At the DFT (r2SCAN) level, SrPb2SnTe4 in P2/m shows a ⟨d_NN⟩ (Sr site, 6-fold coordination) of 3.299 angstrom.

According to DFT (r2SCAN), monoclinic SrPtAs₂O₈ in C2/m (using the BaPtAs₂O₈ cell parameters) has a ⟨d_NN⟩ (Sr site, 6-fold coordination) of 2.718 angstrom.

At the DFT (r2SCAN) level, monoclinic SrBi₂O₄ in C2/m shows a ⟨d_NN⟩ (Sr site, 6-fold coordination) of 2.516 angstrom.

According to DFT (r2SCAN), BaSr2Pb3S6 in C2/m has a ⟨d_NN⟩ (Sr site, 6-fold coordination) of 3.018 angstrom.